Simulation summary

| crystal | symmetry | method | bulk modulus B [GPa] |
|---|---|---|---|
| Cr-Fe compound Cr<sub>5</sub>Fe<sub>3</sub> | Cmmm | MEAM (force field) | 185 |
| Hf2TiNi2 | Immm | DFT (PBEsol) | 148 |
| ordered GaP<sub>0.6</sub>Sb<sub>0.4</sub> | Imm2 | DFT (PBEsol) | 68 |
| ordered Zn<sub>0.75</sub>Cd<sub>0.25</sub>S<sub>0.25</sub>Se<sub>0.25</sub>Te<sub>0.5</sub> | Amm2 | Stillinger-Weber (force field) | 67 |